Simulation summary

At the OFR2 level, orthorhombic Ag₂Cu₄BiAsSe₈ [Amm2] (remark: doubtful: it includes the strain energy of another functional's geometry) shows a ΔH_mix relative to AgCu₂AsSe₄ (I4̄2m) and AgCu₂BiSe₄ (I4̄2m) of 10.08 meV/atom.